Computed values

| crystal | symmetry | case | method | result |
|---|---|---|---|---|
| SnGeSeTe | Amm2 | - | SevenNet-l3i5 (machine-learned potential) | atomic volume 28 Å³/atom |
| ordered Mg0.625Cd0.375S | #81 | [100] axis strained uniaxially by -0.5% | PBEsol | strain energy Es 0.061 meV per atom; uniaxial normal stress (compression negative) -0.137 GPa |
| B2 RhAl | Pm-3m | - | PBEsol | atomic volume 13 Å³/atom |
| TaSnSe4 | #164 | +1.5% (0001) biaxial strain | PBE+D3(BJ) | near-Fermi-level density of states (DOS, window half-width ≈ 0.2 eV) 0.367 states/eV per atom; strain energy Es 4.511 meV per atom; half-trace of the in-plane stress tensor (compression negative) 2.057 GPa |